First-principles data

Formula  Symmetry  Functional  Enthalpy of formation [eV atom⁻¹]
TlZnGaS4  I-4, tetragonal  r2SCAN+rVV10  -0.6
NaAlTi2O6  P-3, trigonal  r2SCAN  -3.1
NaYO2  C2/c, monoclinic  r2SCAN  -3.1
CaSb2  P2_1/m, monoclinic  PBE  -0.6
Ca2Ir5B2As  P4/mbm, tetragonal  r2SCAN  -0.5
HoCuP2  P4/nmm, tetragonal  r2SCAN  -1.0
CaPb3  Pm-3m  r2SCAN+rVV10  -0.4
LaRhSi  P4/nmm, tetragonal  PBE  -0.9
SrCeN2  R-3m, rhombohedral  HSE06  -1.1
Ba3BiAlO3  P2_1/m, monoclinic  r2SCAN+rVV10  -2.6
2H delafossite AgCoO2  -  r2SCAN+rVV10  -1.0
PdPtZn2  P4/mmm, tetragonal  PBEsol  -0.6